Computed values

We ran hybrid DFT (HSE06) on ordered ZnSnAs₀.₅PSb₀.₅ (#1) (remark: doubtful: it includes the strain energy of another functional's geometry) and found that its alloy formation enthalpy from the C2 parent compounds Zn₂Sn₂As₃Sb and Zn₂Sn₂P₃Sb is -2.732 meV/atom.